crystal; system; method; result
polar orthorhombic Hf0.5Zr0.5O2 (space group 29) with cation-site Mn at 9.38% and compensating O vacancies on 4.69% of the O sublattice; fully relaxed, single Zr15Hf14Mn3O61 SQS; r²SCAN+rVV10; "Z*(Mn), mean 2.47 e; Z*(Hf), mean 5.16 e; Z*(Zr), mean 5.30 e; Z*(O), mean -2.61 e"
polar orthorhombic Hf0.5Zr0.5O2 (space group 29) with cation-site Mn at 6.25% and compensating O vacancies on 3.12% of the O sublattice; fully relaxed, single Hf15Zr15Mn2O62 SQS; r²SCAN+rVV10; "Z*(Mn), mean 2.45 e; Z*(Hf), mean 5.20 e; Z*(Zr), mean 5.29 e; Z*(O), mean -2.62 e"
polar orthorhombic HfO2 (space group 29) with cation-site Mn at 3.12% and compensating O vacancies on 1.56% of the O sublattice; fully relaxed, single Hf31MnO63 SQS; r²SCAN+rVV10; "Z*(Mn), mean 2.45 e; Z*(Hf), mean 5.18 e; Z*(O), mean -2.59 e"